Computed values

[Boltzmann equation in PET-MAD, on a structure that the potential relaxed and DFT didn't] HgCd2ZnSe4 (I-42m), temperature: 300: off-diagonal share of the lattice thermal conductivity at room temperature in an MLIP-based BTE calculation = 6.29 %, fractional four-phonon scattering rate Γ4/Γ_tot of heat-carrying phonons at room temperature from the Boltzmann transport equation (BTE) using an ML interatomic potential = 28.4 %, cutoff MFP giving half of the total lattice thermal conductivity at room temperature by the BTE with a machine-learned force field = 28.9 nm, lattice thermal conductivity κa at room temperature (Boltzmann transport, ML potential) = 1.57 W/(m·K), bb component of the lattice thermal conductivity tensor at room temperature (BTE with MLIP force constants) = 1.57 W/(m·K), lattice contribution to the c-axis thermal conductivity at room temperature from Boltzmann transport theory with a machine learning potential (MLP) = 1.48 W/(m·K)
[Boltzmann equation in PET-MAD, on a structure that the potential relaxed and DFT didn't] ZnGa2GeAs4 (I-42m, No. 121), temperature: 300: off-diagonal share of the lattice thermal conductivity at room temperature in an MLIP-based BTE calculation = 0.97 %, fractional four-phonon scattering rate Γ4/Γ_tot of heat-carrying phonons at room temperature from the Boltzmann transport equation (BTE) using an ML interatomic potential = 9.2 %, cutoff MFP giving half of the total lattice thermal conductivity at room temperature by the BTE with a machine-learned force field = 191.1 nm, lattice thermal conductivity κa at room temperature (Boltzmann transport, ML potential) = 25.68 W/(m·K), bb component of the lattice thermal conductivity tensor at room temperature (BTE with MLIP force constants) = 25.68 W/(m·K), lattice contribution to the c-axis thermal conductivity at room temperature from Boltzmann transport theory with a machine learning potential (MLP) = 25.60 W/(m·K)
[Boltzmann equation in PET-MAD, on a structure that the potential relaxed and DFT didn't] Cu3TaTe3S (R3m, No. 160), temperature: 300: off-diagonal share of the lattice thermal conductivity at room temperature in an MLIP-based BTE calculation = 0.96 %, fractional four-phonon scattering rate Γ4/Γ_tot of heat-carrying phonons at room temperature from the Boltzmann transport equation (BTE) using an ML interatomic potential = 12.9 %, cutoff MFP giving half of the total lattice thermal conductivity at room temperature by the BTE with a machine-learned force field = 106.8 nm, lattice thermal conductivity κa at room temperature (Boltzmann transport, ML potential) = 4.93 W/(m·K), bb component of the lattice thermal conductivity tensor at room temperature (BTE with MLIP force constants) = 4.93 W/(m·K), lattice contribution to the c-axis thermal conductivity at room temperature from Boltzmann transport theory with a machine learning potential (MLP) = 5.03 W/(m·K)
[Boltzmann equation in PET-MAD, on a structure that the potential relaxed and DFT didn't] SnGeSi4 (R-3m, No. 166), temperature: 300: off-diagonal share of the lattice thermal conductivity at room temperature in an MLIP-based BTE calculation = 0.57 %, fractional four-phonon scattering rate Γ4/Γ_tot of heat-carrying phonons at room temperature from the Boltzmann transport equation (BTE) using an ML interatomic potential = 10.7 %, cutoff MFP giving half of the total lattice thermal conductivity at room temperature by the BTE with a machine-learned force field = 94.6 nm, lattice thermal conductivity κa at room temperature (Boltzmann transport, ML potential) = 40.07 W/(m·K), bb component of the lattice thermal conductivity tensor at room temperature (BTE with MLIP force constants) = 40.07 W/(m·K), lattice contribution to the c-axis thermal conductivity at room temperature from Boltzmann transport theory with a machine learning potential (MLP) = 13.53 W/(m·K)
[Boltzmann equation in PET-MAD, on a structure that the potential relaxed and DFT didn't] Cu2GaAlO4 (R-3m, No. 166), temperature: 300: off-diagonal share of the lattice thermal conductivity at room temperature in an MLIP-based BTE calculation = 1.05 %, fractional four-phonon scattering rate Γ4/Γ_tot of heat-carrying phonons at room temperature from the Boltzmann transport equation (BTE) using an ML interatomic potential = 14.0 %, cutoff MFP giving half of the total lattice thermal conductivity at room temperature by the BTE with a machine-learned force field = 85.3 nm, lattice thermal conductivity κa at room temperature (Boltzmann transport, ML potential) = 27.03 W/(m·K), bb component of the lattice thermal conductivity tensor at room temperature (BTE with MLIP force constants) = 27.03 W/(m·K), lattice contribution to the c-axis thermal conductivity at room temperature from Boltzmann transport theory with a machine learning potential (MLP) = 40.45 W/(m·K)
[Boltzmann equation in PET-OMat, on a structure that the potential relaxed and DFT didn't] MgV2O5 (Cmcm, No. 63), temperature: 300: off-diagonal share of the lattice thermal conductivity at room temperature in an MLIP-based BTE calculation = 8.69 %, fractional four-phonon scattering rate Γ4/Γ_tot of heat-carrying phonons at room temperature from the Boltzmann transport equation (BTE) using an ML interatomic potential = 20.1 %, cutoff MFP giving half of the total lattice thermal conductivity at room temperature by the BTE with a machine-learned force field = 17.3 nm, lattice thermal conductivity κa at room temperature (Boltzmann transport, ML potential) = 6.14 W/(m·K), bb component of the lattice thermal conductivity tensor at room temperature (BTE with MLIP force constants) = 3.21 W/(m·K), lattice contribution to the c-axis thermal conductivity at room temperature from Boltzmann transport theory with a machine learning potential (MLP) = 5.25 W/(m·K)
[Boltzmann equation in PET-OMat, on a structure that the potential relaxed and DFT didn't] FeAuO2 (R-3m, No. 166), temperature: 300, grain: 50: off-diagonal share of the lattice thermal conductivity at room temperature in an MLIP-based BTE calculation = 0.51 %, fractional four-phonon scattering rate Γ4/Γ_tot of heat-carrying phonons at room temperature from the Boltzmann transport equation (BTE) using an ML interatomic potential = 15.6 %, cutoff MFP giving half of the total lattice thermal conductivity at room temperature by the BTE with a machine-learned force field = 96.6 nm, lattice thermal conductivity κa at room temperature (Boltzmann transport, ML potential) = 16.62 W/(m·K), bb component of the lattice thermal conductivity tensor at room temperature (BTE with MLIP force constants) = 16.62 W/(m·K), lattice contribution to the c-axis thermal conductivity at room temperature from Boltzmann transport theory with a machine learning potential (MLP) = 35.18 W/(m·K)
[Boltzmann equation in PET-MAD, on a structure that the potential relaxed and DFT didn't] Ba2Sn3O8 (R-3m, No. 166), temperature: 300: off-diagonal share of the lattice thermal conductivity at room temperature in an MLIP-based BTE calculation = 4.00 %, fractional four-phonon scattering rate Γ4/Γ_tot of heat-carrying phonons at room temperature from the Boltzmann transport equation (BTE) using an ML interatomic potential = 4.0 %, cutoff MFP giving half of the total lattice thermal conductivity at room temperature by the BTE with a machine-learned force field = 45.8 nm, lattice thermal conductivity κa at room temperature (Boltzmann transport, ML potential) = 9.13 W/(m·K), bb component of the lattice thermal conductivity tensor at room temperature (BTE with MLIP force constants) = 9.13 W/(m·K), lattice contribution to the c-axis thermal conductivity at room temperature from Boltzmann transport theory with a machine learning potential (MLP) = 6.46 W/(m·K)
[Boltzmann equation in PET-MAD, on a structure that the potential relaxed and DFT didn't] Cu4GeO4 (I41/a, No. 88), temperature: 300: off-diagonal share of the lattice thermal conductivity at room temperature in an MLIP-based BTE calculation = 12.95 %, fractional four-phonon scattering rate Γ4/Γ_tot of heat-carrying phonons at room temperature from the Boltzmann transport equation (BTE) using an ML interatomic potential = 19.1 %, cutoff MFP giving half of the total lattice thermal conductivity at room temperature by the BTE with a machine-learned force field = 12.9 nm, lattice thermal conductivity κa at room temperature (Boltzmann transport, ML potential) = 3.47 W/(m·K), bb component of the lattice thermal conductivity tensor at room temperature (BTE with MLIP force constants) = 3.47 W/(m·K), lattice contribution to the c-axis thermal conductivity at room temperature from Boltzmann transport theory with a machine learning potential (MLP) = 1.43 W/(m·K)
[Boltzmann equation in PET-MAD, on a structure that the potential relaxed and DFT didn't] ZnAs2 (I4122), temperature: 300: off-diagonal share of the lattice thermal conductivity at room temperature in an MLIP-based BTE calculation = 2.84 %, fractional four-phonon scattering rate Γ4/Γ_tot of heat-carrying phonons at room temperature from the Boltzmann transport equation (BTE) using an ML interatomic potential = 8.2 %, cutoff MFP giving half of the total lattice thermal conductivity at room temperature by the BTE with a machine-learned force field = 53.4 nm, lattice thermal conductivity κa at room temperature (Boltzmann transport, ML potential) = 3.33 W/(m·K), bb component of the lattice thermal conductivity tensor at room temperature (BTE with MLIP force constants) = 3.33 W/(m·K), lattice contribution to the c-axis thermal conductivity at room temperature from Boltzmann transport theory with a machine learning potential (MLP) = 5.58 W/(m·K)
[Boltzmann equation in PET-OMat, on a structure that the potential relaxed and DFT didn't] Ag4Ni2Te2O9 (P1, No. 1), temperature: 300: off-diagonal share of the lattice thermal conductivity at room temperature in an MLIP-based BTE calculation = 15.14 %, fractional four-phonon scattering rate Γ4/Γ_tot of heat-carrying phonons at room temperature from the Boltzmann transport equation (BTE) using an ML interatomic potential = 12.9 %, cutoff MFP giving half of the total lattice thermal conductivity at room temperature by the BTE with a machine-learned force field = 8.7 nm, lattice thermal conductivity κa at room temperature (Boltzmann transport, ML potential) = 1.99 W/(m·K), bb component of the lattice thermal conductivity tensor at room temperature (BTE with MLIP force constants) = 2.05 W/(m·K), lattice contribution to the c-axis thermal conductivity at room temperature from Boltzmann transport theory with a machine learning potential (MLP) = 0.73 W/(m·K)
[Boltzmann equation in PET-OMat, on a structure that the potential relaxed and DFT didn't] Dy6WO12 (P21/c, No. 14), temperature: 300: off-diagonal share of the lattice thermal conductivity at room temperature in an MLIP-based BTE calculation = 51.09 %, fractional four-phonon scattering rate Γ4/Γ_tot of heat-carrying phonons at room temperature from the Boltzmann transport equation (BTE) using an ML interatomic potential = 8.7 %, cutoff MFP giving half of the total lattice thermal conductivity at room temperature by the BTE with a machine-learned force field = 8.6 nm, lattice thermal conductivity κa at room temperature (Boltzmann transport, ML potential) = 1.11 W/(m·K), bb component of the lattice thermal conductivity tensor at room temperature (BTE with MLIP force constants) = 1.35 W/(m·K), lattice contribution to the c-axis thermal conductivity at room temperature from Boltzmann transport theory with a machine learning potential (MLP) = 1.16 W/(m·K)
[Boltzmann equation in PET-MAD, on a structure that the potential relaxed and DFT didn't] BaSr3Mg4Si4 (P4mm, No. 99), temperature: 300: off-diagonal share of the lattice thermal conductivity at room temperature in an MLIP-based BTE calculation = 2.85 %, fractional four-phonon scattering rate Γ4/Γ_tot of heat-carrying phonons at room temperature from the Boltzmann transport equation (BTE) using an ML interatomic potential = 3.4 %, cutoff MFP giving half of the total lattice thermal conductivity at room temperature by the BTE with a machine-learned force field = 53.5 nm, lattice thermal conductivity κa at room temperature (Boltzmann transport, ML potential) = 4.39 W/(m·K), bb component of the lattice thermal conductivity tensor at room temperature (BTE with MLIP force constants) = 4.39 W/(m·K), lattice contribution to the c-axis thermal conductivity at room temperature from Boltzmann transport theory with a machine learning potential (MLP) = 2.94 W/(m·K)
[Boltzmann equation in PET-MAD, on a structure that the potential relaxed and DFT didn't] alpha-trizinc diphosphide, temperature: 300: off-diagonal share of the lattice thermal conductivity at room temperature in an MLIP-based BTE calculation = 56.00 %, fractional four-phonon scattering rate Γ4/Γ_tot of heat-carrying phonons at room temperature from the Boltzmann transport equation (BTE) using an ML interatomic potential = 21.0 %, cutoff MFP giving half of the total lattice thermal conductivity at room temperature by the BTE with a machine-learned force field = 1.2 nm, lattice thermal conductivity κa at room temperature (Boltzmann transport, ML potential) = 0.84 W/(m·K), bb component of the lattice thermal conductivity tensor at room temperature (BTE with MLIP force constants) = 0.84 W/(m·K), lattice contribution to the c-axis thermal conductivity at room temperature from Boltzmann transport theory with a machine learning potential (MLP) = 0.57 W/(m·K)
[Boltzmann equation in PET-MAD, on a structure that the potential relaxed and DFT didn't] Zn2SnGeN4 (P-4m2, No. 115), temperature: 300, grain: 20: off-diagonal share of the lattice thermal conductivity at room temperature in an MLIP-based BTE calculation = 0.20 %, fractional four-phonon scattering rate Γ4/Γ_tot of heat-carrying phonons at room temperature from the Boltzmann transport equation (BTE) using an ML interatomic potential = 3.8 %, cutoff MFP giving half of the total lattice thermal conductivity at room temperature by the BTE with a machine-learned force field = 160.3 nm, lattice thermal conductivity κa at room temperature (Boltzmann transport, ML potential) = 58.95 W/(m·K), bb component of the lattice thermal conductivity tensor at room temperature (BTE with MLIP force constants) = 58.95 W/(m·K), lattice contribution to the c-axis thermal conductivity at room temperature from Boltzmann transport theory with a machine learning potential (MLP) = 43.15 W/(m·K)
[Boltzmann equation in PET-MAD, on a structure that the potential relaxed and DFT didn't] RbGaSb4 (Pnma, No. 62), temperature: 300: off-diagonal share of the lattice thermal conductivity at room temperature in an MLIP-based BTE calculation = 5.95 %, fractional four-phonon scattering rate Γ4/Γ_tot of heat-carrying phonons at room temperature from the Boltzmann transport equation (BTE) using an ML interatomic potential = 14.6 %, cutoff MFP giving half of the total lattice thermal conductivity at room temperature by the BTE with a machine-learned force field = 15.5 nm, lattice thermal conductivity κa at room temperature (Boltzmann transport, ML potential) = 0.71 W/(m·K), bb component of the lattice thermal conductivity tensor at room temperature (BTE with MLIP force constants) = 2.52 W/(m·K), lattice contribution to the c-axis thermal conductivity at room temperature from Boltzmann transport theory with a machine learning potential (MLP) = 0.58 W/(m·K)